Calculated properties

| crystal | space group | system | method | result |
|---|---|---|---|---|
| AlBN₂ | - | two-dimensional (2D) nanosheet | PBE+D3(BJ) | ionization potential 5.28 eV |
| Pb₃SeTe₂ | P3̄m1 | (101̄0) surface plane, 3.9 Å thick film | PBEsol | average nearest-neighbor distance 2.898 angstrom; distance between the top and bottom atomic planes of the slab 2.284 angstrom; min. internuclear distance 2.841 angstrom |